Computed values

wurtzite GaN (space group P6<sub>3</sub>mc, hexagonal), point defect Cu<sub>Ga</sub>, charge +1, spin 3/2, about C3v symmetry, nucleus: Ga with 4 N at 1.94 to 1.96 Å, 6.37 Å from the atom with the most spin, mean of 6 alike by DFT-HSE06 (remark: the isotropic part lacks core polarization) => smallest-magnitude principal value of the ⁶⁹Ga hyperfine tensor -1.76 MHz, intermediate-magnitude principal value of the ⁶⁹Ga hyperfine tensor -2.74 MHz, principal value of A(⁶⁹Ga) with the greatest magnitude -2.82 MHz